Calculated properties

According to rev-vdW-DF2//r²SCAN+rVV10, the etch step (*Si)SiCl3 → *SiCl + SiCl2(g) (SiCl2 leaving; once the site has reacted with 2 Cl2) on Si(100)-(2×1) surface with every surface dimer terminated by one Cl per atom (in-plane supercell area: 1.18 nm2) (remark: r2SCAN+rVV10 missed its lab check on desorption; includes the strain of a crowded layer) has a ΔE_rxn (to separated products) of 0.55 eV and a desorption energy of the volatile product of 0.14 eV.